{"compound": "bare C54-TiSi2(001)", "system": "recoil ejection of Si from the surface, kick along the outward normal to the Si atom, which has 4 Si-Ti and 3 Si-Si bonds to the surface and is outermost, 1.57 nm² cell at 0 K, one trajectory after a recoil of 5.949 eV", "method": "r²SCAN molecular dynamics", "force pulling the Si back (at 8.43 fs) [eV/Å]": 1.26, "force pulling the Si back (at 17.45 fs) [eV/Å]": 1.37, "force pulling the Si back (at 25.5 fs) [eV/Å]": 1.72, "force pulling the Si back (at 36.18 fs) [eV/Å]": 2.23, "force pulling the Si back (at 48.9 fs) [eV/Å]": 1.75, "force pulling the Si back (at 64.62 fs) [eV/Å]": 1.14}